Q: What does PBEsol give for ordered K2Sn0.5Si0.5O3 [P2_1/m]?
A: The mean nearest-neighbour (NN) distance of tin for a coordination number of 5 is 2.026 angstrom and the mean nearest-neighbour (NN) distance of silicon for a coordination number of 5 is 1.778 angstrom.